First-principles data

Crystal  Case  Functional  Remark  Shortest bond from adsorbate C to surface Mo [Å]
hexafluorobutadiene adsorbed on Mo(110), with half a layer of O in threefold hollows (2×1)  non-dissociative adsorption, θ = 0.89 nm⁻²  vdW-DF2  a bond of the surface opens  2.28